formula & system & theory & remark & solution energy (taking up bixbyite Sm2O3 and giving off monoclinic HfO2) [eV per Sm] \\
\hline
m-HfO2 (-111) slab in vacuum (P21/c, 6 cation layers) & Sm-doped at the slab center, 2 Sm on Hf sites and 1 oxygen vacancy per 44 Å², unpassivated & one-shot HSE06 on r2SCAN+rVV10 orbitals and geometries & not checked against measurements & 0.865 \\